(2×1) reconstruction of clean Si(001), band of the bend of SiH bonded to two Cl and Si (the higher in wavenumber of 2 such; one mode per cell) at the reacting site after the step SiH2Cl2(g) → SiHCl2* + H* (at the two atoms of one dimer (bare Si and bare Si)), 2.4 nm² surface cell; rev-vdW-DF2 (remark: not checked against measurements; the product may have lower forms); infrared intensity per cell for polarization perpendicular to the surface: 0.1 km/mol